compound; symmetry; functional; highest polar longitudinal optical phonon frequency [cm^-1]
BaMg2P2; P-3m1; r2SCAN and r2SCAN+rVV10; 372